Crystal; Space group; Method; Remark; Result; measured
NaTcO(AsO4); C2/c; r2SCAN; -; "maximum local magnetic moment 1.41 μB; μ_0M_s 0.00 T; energy change from FM to the most stable non-FM ordering -256 meV per magnetic atom"; -
monoclinic CuMgNiCoSe4; P21/m, no. 11; r2SCAN+rVV10; the magnetic order is undecided; "maximum local magnetic moment 2.28 μB; μ_0M_s 0.18 T; Fermi-level spin polarization magnitude 30 %"; -
orthorhombic W4MnSi2; Immm, no. 71; r2SCAN; -; "maximum local magnetic moment 2.83 μB; μ_0M_s 0.00 T; Fermi-level spin polarization magnitude 0.00 %"; -
FeAlSb; Ima2; r2SCAN+rVV10; -; "maximum local magnetic moment 2.12 μB; μ_0M_s 0.00 T; Fermi-level spin polarization magnitude 0.00 %; energy change from FM to the most stable non-FM ordering -80 meV per magnetic atom"; -
monoclinic BiInNbTe5; P21/m, no. 11; r2SCAN+rVV10; the magnetic order is undecided; "maximum local magnetic moment 0.69 μB; μ_0M_s 0.00 T; Fermi-level spin polarization magnitude 0.00 %; energy change from FM to the most stable non-FM ordering 0.0 meV per magnetic atom"; -
monoclinic GaRuNbO6; P21/c, no. 14; r2SCAN; -; "maximum local magnetic moment 1.05 μB; μ_0M_s 0.00 T"; -
LaCoThS5; Cc; r2SCAN+rVV10; the magnetic order is undecided; "maximum local magnetic moment 1.82 μB; μ_0M_s 0.00 T; energy change from FM to the most stable non-FM ordering -0.6 meV per magnetic atom"; -
Y3ScSi3; P21/c; r2SCAN; the magnetic order is undecided; "maximum local magnetic moment 0.14 μB; μ_0M_s 0.03 T; Fermi-level spin polarization magnitude 12 %; energy change from FM to the most stable non-FM ordering -1 meV per magnetic atom"; -
Mg2CrBi; P2/m; r2SCAN+rVV10; -; "maximum local magnetic moment 3.17 μB; μ_0M_s 0.12 T; Fermi-level spin polarization magnitude 59 %"; -
MnFe7B4; Amm2; r2SCAN; -; "maximum local magnetic moment 2.64 μB; μ_0M_s 2.00 T; Fermi-level spin polarization magnitude 33 %; energy change from FM to the most stable non-FM ordering 98 meV per magnetic atom"; -
monoclinic CuV4O10; C2/m, no. 12; r2SCAN; the magnetic order is undecided; "maximum local magnetic moment 0.28 μB; μ_0M_s 0.00 T; Fermi-level spin polarization magnitude 0.00 %; energy change from FM to the most stable non-FM ordering -1 meV per magnetic atom"; -
orthorhombic CrO2; Pbcn, no. 60; r2SCAN+U; -; "maximum local magnetic moment 1.97 μB; μ_0M_s 0.83 T; Fermi-level spin polarization magnitude 100 %; energy change from FM to the most stable non-FM ordering 72.9 meV per magnetic atom"; CrO2 (rutile, P42/mnm): saturation magnetisation = 0.647 T (293 K)
orthorhombic Cs3Mn3InAsF9; C222, no. 21; HSE06; -; "maximum local magnetic moment 4.31 μB; μ_0M_s 0.00 T; energy change from FM to the most stable non-FM ordering -17 meV per magnetic atom"; -
trigonal MgNb2N4; P3, no. 143; r2SCAN; the magnetic order is undecided; "maximum local magnetic moment 0.06 μB; μ_0M_s 0.01 T; Fermi-level spin polarization magnitude 17 %"; -
monoclinic Sn2NbSiS6; P21, no. 4; r2SCAN+rVV10; -; "maximum local magnetic moment 0.34 μB; μ_0M_s 0.00 T; Fermi-level spin polarization magnitude 0.00 %; energy change from FM to the most stable non-FM ordering -19 meV per magnetic atom"; -
Ba2CaRuSb3; Pmmm; r2SCAN; -; "maximum local magnetic moment 0.51 μB; μ_0M_s 0.00 T; Fermi-level spin polarization magnitude 0.00 %; energy change from FM to the most stable non-FM ordering -11 meV per magnetic atom"; -